Calculated properties

CaB4O7 (space group Cmcm) (+3.6% biaxial strain in the (001) plane) was studied in HSE06, where its calculated Eg equals 8.4 eV.
C10H8As3O6V (space group C2) was studied in HSE06+D3 (remark: doubtful: it relaxed to a cell whose proportions differ from the given one's by over 8%), where its calculated Eg equals 2.9 eV.
ordered SnSe0.5Te0.5 (space group Pmn2_1) (+2.4% uniaxial strain along [100]) was studied in HSE06, where its calculated Eg equals 0.9 eV.
CoCu2Se3 (space group Pmmn) was studied in LDA, where its calculated Eg equals 0.0 eV.
Within DD-r2SCANH, CO2 (space group P4_2/mnm) (at 0.5 GPa) is found to have a calculated Eg of 11.8 eV.
Within PBEsol, WNiSe4 (space group P2/c) (+0.75% uniaxial strain along [100]) is found to have a calculated Eg of 0.0 eV.
HfSn2S5Se (space group Cm) (at 1.5 GPa) was studied in HSE06, where its calculated Eg equals 1.3 eV.
WHf2S2Se4 (space group P3m1) (+1.2% uniaxial strain along [1-100]) was studied in r2SCAN+rVV10, where its calculated Eg equals 0.0 eV.
Within r2SCAN, Y2TaNbO8 (space group P2) (on the lattice of In2TaNbO8) is found to have a calculated Eg of 4.2 eV.
HfPd2Se6 (space group C2/m) (on the lattice of PtPd2Se6) was studied in r2SCAN+rVV10, where its calculated Eg equals 0.0 eV.
Within LDA, CsRb2ReO4 (space group P-421m) is found to have a calculated Eg of 1.9 eV.
Within HSE06, Sn2AuSb3 (space group Cm) is found to have a calculated Eg of 0.0 eV.
Li2IrMg (space group F-43m) was studied in LDA, where its calculated Eg equals 0.0 eV.
Rb2LiAuH6 (space group I4/mmm) (+1% uniaxial strain along [100]) was studied in RS-DDH, where its calculated Eg equals 4.4 eV.
FeIrYB2 (space group I-4m2) was studied in HISS, where its calculated Eg equals 0.0 eV.
Within HSE06, KAgGaBO4 (space group I-4) is found to have a calculated Eg of 3.3 eV.
Within r2SCANh, PbSrF6 (space group R-3) (on the lattice of SrSnF6) is found to have a calculated Eg of 5.6 eV.
Within rev-vdW-DF2, Al5InN5Sb (space group P3m1) is found to have a calculated Eg of 0.0 eV.
ordered Mg1.5Zn0.5Au (space group Cmmm) (-3% uniaxial strain along [010]) was studied in PBEsol, where its calculated Eg equals 0.0 eV.
Within r2SCANh, ordered AlSe0.5S0.5 (space group P2_1/m) is found to have a calculated Eg of 2.1 eV.
Hg2CdMgSe4 (space group P-1) (-2.4% biaxial strain in the (010) plane) was studied in PBEsol+D3(BJ), where its calculated Eg equals 1.2 eV.
Within HSE06, BeNaP (space group P6_3/mmc) is found to have a calculated Eg of 2.2 eV.
Within LDA, Mo5Sc (space group C2/m) is found to have a calculated Eg of 0.0 eV.
Within optB86b-vdW, InCuAu2 (space group I4/mmm) is found to have a calculated Eg of 0.0 eV.
Ru3NbTa (space group Cmmm) was studied in PBEsol, where its calculated Eg equals 0.0 eV.
Within PBEsol, Pb3Mg2S3Se2 (space group Imm2) is found to have a calculated Eg of 0.6 eV.
ZrMoSn2S8 (space group C2/m) (-2.4% uniaxial strain along [100]) was studied in GAM, where its calculated Eg equals 0.0 eV.
Within LDA, Al3Ni2Pt (space group P4/mmm) (on the lattice of MnNi2Al3) is found to have a calculated Eg of 0.0 eV.
Ga3B5N6Sb2 (space group Pm) (at 7.5 GPa) was studied in BEEF-vdW, where its calculated Eg equals 0.0 eV.
CsPbBr3 (space group Cmcm) (-1% uniaxial strain along [100]) was studied in revPBE0, where its calculated Eg equals 4.5 eV.
InAl3PBi3 (space group Pmm2) (on the lattice of InGa3PBi3) was studied in HSE06, where its calculated Eg equals 0.0 eV.
Within r2SCAN0, Hf2CN4 (space group P-3m1) is found to have a calculated Eg of 4.5 eV.